Calculated properties

Ba2 Pd4 S7 Sb1 in #8, short dopant–dopant distance / HISS (remark: doubtful: it includes the strain energy of another functional's geometry) / pair interaction energy (negative = attractive) -0.985 eV
Mg8 P1 Se7 in #71, short dopant–dopant distance / DFT (PBEsol) / pair interaction energy (negative = attractive) -1.129 eV
Ba2 Ga4 P1 Se7 in #1, pair in the middle configuration / HISS (remark: doubtful: it includes the strain energy of another functional's geometry) / pair interaction energy (negative = attractive) -1.024 eV
Sc3Al3SiN5 in Cm, far pair / optB88-vdW (remark: doubtful: it includes the strain energy of another functional's geometry) / pair interaction energy (negative = attractive) -1.694 eV
I1 Mo2 S1 Se6 Ta2 in #8, pair in the middle configuration / PET-OMat-S (machine-learned potential) (remark: doubtful: it includes the strain energy of another functional's geometry) / pair interaction energy (negative = attractive) 0.221 eV
Mn1 Ru7 Si4 in #8, short dopant–dopant distance / HSE06 hybrid DFT (remark: doubtful: it includes the strain energy of another functional's geometry) / pair interaction energy (negative = attractive) -0.064 eV
Al7 Co1 Pd4 in #38, pair in the middle configuration / DFT (PBEsol) (remark: doubtful) / pair interaction energy (negative = attractive) -0.016 eV
In5 Se6 Sn1 in #8, pair in the far arrangement / r2SCAN+SOC (remark: doubtful: it includes the strain energy of another functional's geometry) / pair interaction energy (negative = attractive) 0.763 eV
Ag10 Al1 Au2 Sn3 in #25, pair in the far arrangement / DFT (PBEsol) / pair interaction energy (negative = attractive) 0.151 eV
Nb4TaIr11 in Amm2, close pair / mBEEF (remark: doubtful: it includes the strain energy of another functional's geometry) / pair interaction energy (negative = attractive) 0.345 eV
I1 S8 Se18 in #1, pair in the far arrangement / rVV10 (remark: doubtful) / pair interaction energy (negative = attractive) -0.333 eV
Au18 Pd13 Pt2 in #1, short dopant–dopant distance / HSE06 hybrid DFT (remark: doubtful: it includes the strain energy of another functional's geometry) / pair interaction energy (negative = attractive) 0.031 eV
As1 Ba4 Mg2 O5 in #1, pair in the far arrangement / r2SCAN meta-GGA / pair interaction energy (negative = attractive) -3.150 eV
Co7 In1 Mn4 Si4 in #71, short dopant–dopant distance / r2SCAN meta-GGA (remark: doubtful) / pair interaction energy (negative = attractive) -0.779 eV
As1 Nb5 Te2 in #1, pair in the middle configuration / vdW-DF (remark: doubtful: it includes the strain energy of another functional's geometry) / pair interaction energy (negative = attractive) -0.570 eV
Zn2Si33C35 in R3, far pair / PET-OMat-S (machine-learned potential) / pair interaction energy (negative = attractive) 0.126 eV
As1 Mo1 Nb5 P7 Ta2 in #8, short dopant–dopant distance / optB86b-vdW (remark: doubtful: it includes the strain energy of another functional's geometry) / pair interaction energy (negative = attractive) 0.078 eV
C7 Nb2 S1 Ta8 in #9, pair in the far arrangement / PET-OMat-S (machine-learned potential) / pair interaction energy (negative = attractive) -0.430 eV
Hg6 S5 Se3 Te1 Zn3 in #1, short dopant–dopant distance / HSE06 hybrid DFT (remark: doubtful: the reference from which the result counts may be unsound) / pair interaction energy (negative = attractive) -0.127 eV
SnPt7Al4 in Cm, far pair / HSE06 hybrid DFT (remark: doubtful: it includes the strain energy of another functional's geometry) / pair interaction energy (negative = attractive) 1.290 eV
Cu7 Fe1 In2 Mg2 in #35, short dopant–dopant distance / HSE12s (remark: doubtful: it includes the strain energy of another functional's geometry) / pair interaction energy (negative = attractive) -0.175 eV
Al6 As5 Be1 P2 in #5, pair in the middle configuration / DFT (PBEsol) (remark: doubtful) / pair interaction energy (negative = attractive) -0.129 eV
As5 In7 Sb3 Ti1 in #8, pair in the far arrangement / HISS (remark: doubtful: it includes the strain energy of another functional's geometry) / pair interaction energy (negative = attractive) -0.201 eV
Co7 Fe1 Ti8 in #65, pair in the middle configuration / r2SCAN+rVV10 (remark: doubtful: it includes the strain energy of another functional's geometry) / pair interaction energy (negative = attractive) 0.009 eV
Al6 Hf1 Zr5 in #46, pair in the far arrangement / HSE06 hybrid DFT (remark: doubtful: it includes the strain energy of another functional's geometry) / pair interaction energy (negative = attractive) 0.004 eV
Mg3 Pb12 S10 Se3 Te2 in #1, pair in the far arrangement / r2SCAN meta-GGA / pair interaction energy (negative = attractive) -0.015 eV
Al11 N12 Na1 in #1, pair in the middle configuration / r2SCAN+rVV10 (remark: doubtful: it includes the strain energy of another functional's geometry) / pair interaction energy (negative = attractive) -0.317 eV
Al1 Ga6 In1 Sb8 in #6, short dopant–dopant distance / DFT-LDA (remark: doubtful: it includes the strain energy of another functional's geometry) / pair interaction energy (negative = attractive) 0.002 eV
As2 Be3 Cd12 Se13 in #82, pair in the far arrangement / DFT-LDA (remark: doubtful: it includes the strain energy of another functional's geometry) / pair interaction energy (negative = attractive) -0.168 eV
Zn10S2TeSe7 in P1, far pair / MACE-MPA-0 (machine-learned potential) (remark: doubtful: the cell, or its vacuum, may be too small for this result) / pair interaction energy (negative = attractive) -0.052 eV
Al7 Ga6 Si1 Sr2 in #1, pair in the far arrangement / HSE12s (remark: doubtful: it includes the strain energy of another functional's geometry) / pair interaction energy (negative = attractive) 0.000 eV
Au2 Ir6 Ta1 Y7 in #44, pair in the far arrangement / r2SCAN+SOC (remark: doubtful: it includes the strain energy of another functional's geometry) / pair interaction energy (negative = attractive) -0.420 eV